First-principles data

With ωB97M-V//ωB97X-D3(BJ), we obtain for dissociative electron attachment to gas-phase TiCl3Br yielding Cl⁻ and TiCl2Br (remark: not checked against measurements; unsure, as CCSD(T) disagrees) a 0 K thermochemical limit for the reaction of 0.02 eV.